Computed values

LDA gives Cs<sub>2</sub>V<sub>2</sub>Br<sub>5</sub>Cl [No. 38] (remark: not the ground state) a magnetic moment per atom of 0.60 μB/atom.
HSE predicts that TiO3 [R-3m] has a magnetic moment per atom of 0.50 μB/atom.
r²SCAN gives ScSbNi<sub>2</sub>O<sub>6</sub> [No. 146] (-1% biaxial strain in the (11-20) plane) (remark: not the ground state) a magnetic moment per atom of 0.40 μB/atom.
rSCAN gives MgV<sub>2</sub>Rh<sub>3</sub> [No. 123] a magnetic moment per atom of 0.35 μB/atom.
r²SCAN+rVV10 predicts that CuFeSe<sub>2</sub> [No. 115] (remark: not the ground state) has a magnetic moment per atom of 1.06 μB/atom.
HISS predicts that Co<sub>2</sub>NiIn<sub>3</sub> [No. 123] has a magnetic moment per atom of 0.63 μB/atom.
GGA-PBEsol gives L12 Ni3Fe [Pm-3m] (+2.4% biaxial strain in the (001) plane, other dimensions held) a magnetic moment per atom of 1.20 μB/atom. Experiment gives unstrained Ni3Fe (Cu3Au type, Pm-3m) a saturation moment per atom of 1.2 μB (0 K, ordered state).
HSE gives BaSrFe<sub>2</sub>C<sub>6</sub> [No. 225] (on the lattice of BaSrFe2O6) a magnetic moment per atom of 0.74 μB/atom.
r²SCAN predicts that SrCoF<sub>6</sub> [No. 166] (+1.5% uniaxial strain along [1-100]) has a magnetic moment per atom of 0.62 μB/atom.
r²SCAN+rVV10 predicts that CrMoCo8 [P4/m] (remark: doubtful) has a magnetic moment per atom of 1.09 μB/atom.
GGA-PBEsol gives LaEu<sub>3</sub>Po<sub>4</sub> [No. 221] a magnetic moment per atom of 2.63 μB/atom.
optB88-vdW+U predicts that Sr<sub>6</sub>AlFeO<sub>2</sub> [No. 225] has a magnetic moment per atom of 0.19 μB/atom.
r²SCAN+D3(BJ) predicts that Ba2OsBiO6 [R-3] (-1.5% uniaxial strain along [1-100]) (remark: not the ground state) has a magnetic moment per atom of 0.30 μB/atom.
r²SCAN+rVV10 predicts that Sr<sub>2</sub>MnO<sub>2</sub>Cl<sub>2</sub> [No. 139] has a magnetic moment per atom of 0.71 μB/atom.
r²SCAN predicts that Mn<sub>2</sub>SnSe<sub>4</sub> [No. 10] has a magnetic moment per atom of 0.00 μB/atom.
r²SCAN predicts that Fe<sub>2</sub>In<sub>3</sub> [No. 164] has a magnetic moment per atom of 0.97 μB/atom.
LDA predicts that CrFe<sub>2</sub>Ni [No. 123] (at 2.5 GPa) (remark: doubtful) has a magnetic moment per atom of 0.44 μB/atom.
OFR2 predicts that Co<sub>2</sub>FeSi [No. 225] (-1.2% uniaxial strain along [001]) has a magnetic moment per atom of 1.42 μB/atom. In the lab, unstrained Co2FeSi (L2_1, Fm-3m) shows a saturation moment per atom of 1.477 μB (10.2 K).
LDA predicts that Ca<sub>2</sub>VNi<sub>2</sub> [No. 12] has a magnetic moment per atom of 0.00 μB/atom.
HSE predicts that V6GeSn5 [P3m1] (remark: doubtful) has a magnetic moment per atom of 0.15 μB/atom.
r²SCAN+rVV10 gives RuMnTe<sub>4</sub> [No. 10] a magnetic moment per atom of 0.52 μB/atom.
PBEsol+SOC predicts that YTi2Mn3 [P4/mmm] (remark: doubtful) has a magnetic moment per atom of 0.98 μB/atom.
vdW-DF-cx gives FeCoNi<sub>2</sub> [No. 123] a magnetic moment per atom of 1.38 μB/atom.
BEEF-vdW predicts that RhCu [R-3m] (on the lattice of PtCu) has a magnetic moment per atom of 0.23 μB/atom.
GGA-PBEsol gives Fe<sub>2</sub>Mn<sub>3</sub>Ni [No. 12] (on the lattice of Fe2Pd3Ni) a magnetic moment per atom of 2.30 μB/atom.
MS-PBEl predicts that ZnCu<sub>3</sub>O<sub>4</sub> [No. 25] has a magnetic moment per atom of 0.29 μB/atom.
HLE17 gives spinel CuGa<sub>2</sub>O<sub>4</sub> a magnetic moment per atom of 0.14 μB/atom.
PBEsol+SOC gives MnGa2Se4 [I-42m] a magnetic moment per atom of 0.00 μB/atom.
r²SCAN predicts that Gd5ScTeO12 [P1] has a magnetic moment per atom of 1.84 μB/atom.
r²SCAN predicts that MnRu<sub>3</sub>Ga<sub>2</sub> [No. 164] has a magnetic moment per atom of 0.40 μB/atom.
LDA (VWN) gives VPt2Al [Fm-3m] (on the lattice of VNi2Al) a magnetic moment per atom of 0.00 μB/atom.
r²SCAN gives SrCaMn4Ge4 [Cmmm] a magnetic moment per atom of 1.57 μB/atom.